Simulation summary

Within rev-vdW-DF2, the cleavage of NH* to H* + N* on Rh(111) with a preadsorbed F adlayer of areal density 13.9 nm⁻² (1.01 nm² cell) (remark: this method missed its lab check on clean surfaces' barriers) is found to have an activation barrier from the adsorbed reactant of 1.99 eV and an energy of the transition state less that on the clean surface, both relative to the gas of 2.32 eV.
Within optB88-vdW//rev-vdW-DF2, the reaction Ru(cyclo[CCHCHCHCHCH])(chd)* → Ru(chd)* + cyclo[CCHCHCHCHCH]* on Ru(0001) precovered with 7.5 CO per nm² (1.59 nm² cell, chd: 1,3-cyclohexadiene) (remark: the same calculation in rev-vdW-DF2 missed its lab check on clean surfaces' barriers) is found to have an activation barrier from the adsorbed reactant of 0.63 eV and a reverse activation barrier from the separately adsorbed products of 0.37 eV.
the bond scission of adsorbed Al(CH3)Cl2 that gives AlCl2* and CH3* on the Al-terminated (110) surface of Al3Ta was studied in rev-vdW-DF2 (remark: this method missed its lab check; the saddle has no imaginary mode on a rigid slab), where its activation barrier from the adsorbed reactant equals 0.84 eV and its energy of the transition state relative to the gas-phase reactant equals -1.17 eV.
Within optB88-vdW//rev-vdW-DF2, the reaction BBB* → B2* + B* on Mo(321) (remark: the same calculation in rev-vdW-DF2 missed its lab check) is found to have an activation barrier from the adsorbed reactant of 1.25 eV.
CH3C(CH2)OH* → CH3C(CH)OH* + H* on Ir(211) was studied in rev-vdW-DF2 (remark: this method missed its lab check), where its activation barrier from the adsorbed reactant equals 0.30 eV and its energy of the transition state relative to the gas-phase reactant equals -1.81 eV.
the surface reaction IrCl(CO)_ads → IrCl_ads + CO_ads at the Al/Ir-terminated (110) surface of IrAl was studied in rev-vdW-DF2 (remark: this method missed its lab check), where its activation barrier from the adsorbed reactant equals 0.98 eV.